| Compound | Symmetry | System | Method | Remark | Workfunction [eV] |
|---|---|---|---|---|---|
| Hf3Mn2Ag | P4/mmm | (110) surface, 8.8 Å film | PBEsol | - | 4.21 |
| LaPdCuSn2 | P2_1/m | (010) surface, 13.4 Å film | PBEsol | - | 4.08 |
| CaZnIn4 | Cmcm | (110) surface, 8.6 Å film | PBEsol | - | 3.69 |
| TiNb2Ru3 | P4/mmm | (110) surface, 8.6 Å film | r2SCAN | - | 4.44 |
| Nb2C | - | (010) film, about 8 Å thick, with Ti for the outermost Nb | PBEsol | - | 3.37 |
| Pt2Sn | I4/mmm | (100) surface, 9.8 Å film | HSE06 | - | 4.83 |
| Pt2AgB | P2_1/m | (110) surface, 12.5 Å film | HSE06 | - | 4.97 |
| PtNi2Cu3 | Cm | (010) surface, 5.2 Å film | HSE03 | doubtful | 4.36 |
| Hf6C3N2O | C2/m | (100) surface, 20.5 Å film | HSE06 | - | 2.22 |
| HfZrTa2Se8 | - | sheet | r2SCAN+SOC | - | 4.95 |
| Ca3Pt4Si2 | C2/m | (010) surface, 8.5 Å film | PBEsol | - | 3.71 |
| LaY2ScIn4 | R-3m | (10-10) surface, 7.6 Å film | r2SCAN | - | 3.26 |
| RbK4CuSb2 | R-3m | (10-10) surface, 8.5 Å film | PBEsol | - | 2.44 |
| BaCaPt | P4/nmm | (100) surface, 9.4 Å film | r2SCAN | - | 2.51 |
| Co5Pt6Cu | Cmmm | (010) surface, 11.4 Å film | PBEsol | - | 5.27 |
| Mn2Rh3Ge | - | (010) film, about 13 Å thick (on the ordered crystal's own axes), with Cr for the outermost Mn | r2SCAN | - | 4.62 |
| YPd2Sn | - | (110) film, about 7 Å thick | r2SCAN | - | 3.62 |
| RuWO5 | Pmma | (110) surface, 6.7 Å film | LDA | - | 5.51 |
| Hf3Ti2Se8Te2 | - | sheet | LDA | - | 5.40 |
| Nb4B2SnAs | P-6m2 | (11-20) surface, 8.3 Å film | r2SCAN | - | 3.92 |
| Co4ZnAl5 | P4/mmm | (110) surface, 6.0 Å film | BEEF-vdW | - | 4.90 |
| CaCo2Si2 | - | (100) film, about 10 Å thick, with Ni for the outermost Co | PBEsol | - | 4.08 |
| platinum silicide | - | (101) film, about 8 Å thick, with Ni for the outermost Pt | BEEF-vdW | - | 4.75 |
| ZrTeHI | - | Sb atom occupying a Te lattice site in a sheet, 1 in 9 | r2SCAN | doubtful | 4.16 |
| Sc3TeSe | P2_1/m | (010) surface, 5.8 Å film | PBEsol | doubtful: the cell's symmetry or starting geometry may have kept it from a lower structure | 3.29 |
| Ag3InSn2 | Cmcm | (010) surface, 4.3 Å film | HSE06 | - | 4.15 |
| NbNi4 | Imma | (001) surface, 18.3 Å film | PBEsol | - | 4.89 |
| InSiS3 | - | neutral In vacancy in a sheet, 30-atom cell | r2SCAN | doubtful | 5.63 |
| LaYAgCu | P4mm | (110) surface, 10.0 Å film | r2SCAN+SOC | - | 2.97 |
| InSn | Pmmn | (001) surface, 6.7 Å film | r2SCAN+SOC | doubtful | 4.20 |
| Zr2AuAg | I4/mmm | (100) surface, 8.5 Å film | r2SCAN+SOC | - | 3.67 |
| ZrGa2Al3 | C2/c | (001) surface, 15.6 Å film | r2SCAN | - | 4.10 |